Crystal & Symmetry & Theory & Remark & Mean clamped-ion dielectric constant & Zero-frequency electronic refractive index (directional average) \\
\hline
Mg5Zn7Ge6O24 & P1 & DFT (r2SCAN) & - & 2.996 & 1.731 \\
Na$_{3}$GaH$_{6}$ & Fm$\bar{3}$m & SG4 & doubtful & 3.895 & 1.974 \\